DFT results

Crystal; Symmetry; System; Functional; Remark; Result
wurtzite GaN; P63mc; As on N's site next to B on Ga's site, charge +1, Cs symmetry, local vibrational mode: the 4th highest of 7, mostly of atoms other than the defect's B, in a phonon gap; DFT (r2SCAN); its lab check passed, but had no case like this; ¹¹B→¹⁰B isotope shift of the harmonic frequency for the defect's B atom 1.0 cm-1
polar orthorhombic hafnia; Pca2_1; complex formed by a C substitutional on O and a C substitutional on O (C_O–C_O), charge +4, at a 4-fold site of O, C1 symmetry, local vibrational mode: the highest of 4, shared by the defect's C and C; DFT (r2SCAN); its lab check passed, but had no case like this; Δω_harm (¹²C→¹³C at both defect C atoms) -58.5 cm-1